{"compound": "TiSi2 (110) surface", "space_group": "I4/mmm, #139", "method": "r2SCAN", "surface energy per unit area [J m-2]": 1.38}